Au6Cu5 (space group Immm), (001) surface, 17.8 Å film by r²SCAN -> E_vac − EF 4.9 eV